First-principles data

Compound  Space group  Case  Theory  Lowest Γ-point phonon frequency excluding acoustic modes (imaginary reported as negative) [cm-1]
triclinic AlGaIn2S4  #1  with the lattice vectors of In2AlGaSe4  r2SCAN  27.93